gaseous BH2(vinyl)⁻, doublet, anion of: vinylborane / ωB97X-D3(BJ) / vibrational zero-point energy 1.610 eV / minimum harmonic frequency ω_min 355 cm^-1 / highest harmonic vibrational frequency 3176 cm^-1
gaseous Sb(SH)3, name: tris(sulfanyl)antimony / ωB97X-D3(BJ) / vibrational zero-point energy 0.776 eV / minimum harmonic frequency ω_min 92 cm^-1 / highest harmonic vibrational frequency 2754 cm^-1
gaseous NiOBr⁺, triplet, rearranged, cation of: bromooxonickel / ωB97X-D3(BJ) / vibrational zero-point energy 0.071 eV
gaseous WHF2, name: difluorohydridotungsten / ωB97X-D3(BJ) (remark: a ground state's spin is unsure) / vibrational zero-point energy 0.268 eV
gaseous SF4, name: sulfur tetrafluoride / ωB97X-D3(BJ) / vibrational zero-point energy 0.324 eV / minimum harmonic frequency ω_min 226 cm^-1 / highest harmonic vibrational frequency 910 cm^-1
gaseous InF(OH)2⁺, doublet, cation of: fluorodihydroxoindium / ωB97X-D3(BJ) / vibrational zero-point energy 0.703 eV / minimum harmonic frequency ω_min 75 cm^-1 / highest harmonic vibrational frequency 3831 cm^-1
gaseous GeMe3(vinyl)⁺, doublet, cation of: trimethyl(vinyl)germane / ωB97X-D3(BJ) / vibrational zero-point energy 4.084 eV
gaseous TiFCl2⁻, triplet, anion of: dichlorofluorotitanium / ωB97X-D3(BJ) / vibrational zero-point energy 0.096 eV
gaseous La(NH2)⁻, doublet, anion of: amidolanthanum / ωB97X-D3(BJ) / vibrational zero-point energy 0.600 eV
gaseous GeCl4(PMe3)⁺, doublet, in loosely held pieces, cation of: tetrachloro(trimethylphosphine)germanium / ωB97X-D3(BJ) / vibrational zero-point energy 3.305 eV
gaseous WO2Br2⁻, doublet, anion of: dibromodioxotungsten / ωB97X-D3(BJ) / vibrational zero-point energy 0.204 eV / minimum harmonic frequency ω_min 82 cm^-1 / highest harmonic vibrational frequency 1018 cm^-1
gaseous CF2I2, name: difluorodiiodomethane / ωB97X-D3(BJ) / vibrational zero-point energy 0.306 eV / minimum harmonic frequency ω_min 116 cm^-1 / highest harmonic vibrational frequency 1147 cm^-1